Computed values

We ran r2SCAN+rVV10 with HSE06 band edges on interstitial tellurium (Teᵢ) in cubic ordered Cd₀.₈₇₅Zn₀.₁₂₅Te in F4̄3m, #216 and found that its spectral width of the emission at room temperature (e⁻ capture, initial q = +1) is 0.21 eV. We ran r2SCAN+rVV10 with HSE06 band edges on an oxygen vacancy defect (Vac_O) in L-SbOF in Pnma, #62 (under the most favorable growth conditions for the defect) (remark: further charges may be stable) and found that its ΔE_f(q = +2) with the Fermi energy at the VBM is -2.61 eV, its ΔE_f(q = +1) with the Fermi energy at the VBM is 0.20 eV and its ΔE_f(q = 0) with the Fermi energy at the VBM is 2.00 eV. We ran hybrid DFT (HSE06) on the monoclinic Te3 Tl2 (0 0 1) surface in C2/c, #15 (outermost layer Te, subsurface Tl, from the bulk band edges) and found that its E_vac − E_CBM is 3.70 eV. When a pair made of fluorine incorporated on the oxygen sublattice and an oxygen vacancy defect (F_O–Vac_O) in monoclinic HfO₂ in P2₁/c, #14 is calculated with hybrid DFT (HSE06) (remark: shallow levels aren't counted), the highest stable charge state is 3 e and the most negative stable charge state is -2 e. When the Ni₂SiO₄ spinel (1 1 1) surface (outermost layer a half layer of Ni, subsurface 4 O, from the bulk band edges) is calculated with r2SCAN+U, the E_vac − E_CBM is 0.94 eV. When interstitial antimony (Sbᵢ) in monoclinic Sb1 Sc1 Se3 in P2₁/m, #11 is calculated with r2SCAN+rVV10 with HSE06 band edges (remark: further charges may be stable), the (3+/+) defect level above the top of the valence band is 0.18 eV, the (3+/+) defect level below the bottom of the conduction band is 0.95 eV, the (+/-) defect level above the top of the valence band is 0.63 eV and the (+/-) defect level below the bottom of the conduction band is 0.51 eV. We ran hybrid DFT (HSE06) on oxygen incorporated on the arsenic sublattice (O_As) in monoclinic SiAs in C2/m, #12 (lattice site 4i, frac. coords [0.33, 0, 0.33]) and found that its (+/-) defect level above the top of the valence band is 0.41 eV and its (+/-) defect level below the bottom of the conduction band is 1.11 eV. When lithium incorporated on the magnesium sublattice (Li_Mg) in orthorhombic Mg1 O4 S1 in Pnma, #62 is calculated with r2SCAN with HSE06 band edges (remark: further charges may be stable), the (0/-) defect level above the top of the valence band is 1.85 eV and the (0/-) defect level below the bottom of the conduction band is 5.99 eV.